Q: What does PBE give for Sn5S2Se3 (C2/m)?
A: The unit cell dimension a is 7.301 Å, the b lattice parameter is 4.231 Å and the c-axis lattice parameter is 17.41 Å.

Q: What does PBE give for Al on the Ge site (next to 2 Si and 2 Sn) in ordered Sn0.5Ge0.3Si0.2 (Cm) (x_Al = 11.1%)?
A: The unit cell dimension a is 14.43 Å, the b lattice parameter is 4.306 Å, the c-axis lattice parameter is 10.66 Å, the mean distance between the dopant and its 4 nearest neighbours is 2.602 Å and the per-atom volume change ΔV/V0 is 0.009 %.